[r2SCAN+D3(BJ)-ATM] (10-11) MoPd4 surface (No. 166), 9.5 Å film: calculated band gap = 0.00 eV
[BEEF-vdW] CrIrAl2 (Fm-3m), (110) surface, 4.2 Å film: calculated band gap = 0.00 eV
[hybrid DFT (HSE06)] KSn2Se4 (No. 8): calculated band gap = 2.06 eV
[HSE12s] TaSe2H (No. 160), freestanding sheet, 2 layers: calculated band gap = 2.67 eV